First-principles data

NbOIBr (P1) was studied in r2SCAN+D3(BJ), where its maximum zone-centre phonon frequency ω_max of the modelled cell equals 500.8 cm⁻¹ and its ΔE_mix vs. C2 NbOBr2 and C2 NbOI2 equals 5.324 meV/atom.
Within r²SCAN, orthorhombic Zn2CdS2Se (No. 44) is found to have a maximum zone-centre phonon frequency ω_max of the modelled cell of 312.5 cm⁻¹.
Pr2AlNiO6 (R-3) was studied in PET-OMat-S (machine-learned potential), where its maximum zone-centre phonon frequency ω_max of the modelled cell equals 623.1 cm⁻¹.
Within r²SCAN, HgAlSI (P3m1) is found to have a maximum zone-centre phonon frequency ω_max of the modelled cell of 448.3 cm⁻¹.
CuAu-ordered AlGaN2 (P-4m2) was studied in r²SCAN, where its maximum zone-centre phonon frequency ω_max of the modelled cell equals 721.3 cm⁻¹ and its ΔE_mix vs. F-43m AlN and F-43m GaN equals 0.868 meV/atom.
Within HISS, hexagonal Sc3LuB8 (No. 191) (remark: doubtful) is found to have a maximum zone-centre phonon frequency ω_max of the modelled cell of 849.3 cm⁻¹.
Within PET-OMAD-S+D3(BJ) (machine-learned potential), orthorhombic ScLuS2BrCl (No. 25) is found to have a maximum zone-centre phonon frequency ω_max of the modelled cell of 332.6 cm⁻¹ and a ΔE_mix vs. Pmm2 LuScS2Br2 and Pmm2 LuScS2Cl2 of 1.196 meV/atom.
Within r2SCAN+D3(BJ), tetragonal Ca2Li2AsP (No. 115) is found to have a maximum zone-centre phonon frequency ω_max of the modelled cell of 357.4 cm⁻¹.
Within r²SCAN, trigonal Mg2BaSb2 (No. 164) is found to have a maximum zone-centre phonon frequency ω_max of the modelled cell of 244.2 cm⁻¹.
monoclinic As2OSe2 (No. 12) was studied in MACE-MPA-0+D3(BJ) (machine-learned potential), where its maximum zone-centre phonon frequency ω_max of the modelled cell equals 572.1 cm⁻¹.
monoclinic Sn2SrAs2 (No. 12) was studied in GGA-PBEsol, where its maximum zone-centre phonon frequency ω_max of the modelled cell equals 187.9 cm⁻¹.
Within rVV10, orthorhombic FeF4 (No. 65) (remark: not the ground state) is found to have a maximum zone-centre phonon frequency ω_max of the modelled cell of 749.7 cm⁻¹.
monoclinic GaLiSTe (No. 9) was studied in HSE, where its maximum zone-centre phonon frequency ω_max of the modelled cell equals 362.6 cm⁻¹.
Within r²SCAN, tetragonal Rb3CsN6I2 (No. 75) is found to have a maximum zone-centre phonon frequency ω_max of the modelled cell of 2103 cm⁻¹ and a ΔE_mix vs. P4/mbm Rb2N3I and P4/mbm Cs2N3I of 3.362 meV/atom.
orthorhombic Al3GaSb4 (No. 25) was studied in r²SCAN, where its maximum zone-centre phonon frequency ω_max of the modelled cell equals 335.0 cm⁻¹.
Al2SnI6 (R3) was studied in HSE06+D3, where its maximum zone-centre phonon frequency ω_max of the modelled cell equals 458.1 cm⁻¹.